We ran r2SCAN with HSE06 band edges on the point defect N(i) in Y2(CN2)3 (C2/m) and found that its (1-/3-) thermodynamic transition level above the valence band edge is 2.95 eV and its (1-/3-) thermodynamic transition level below the conduction band edge is 0.62 eV.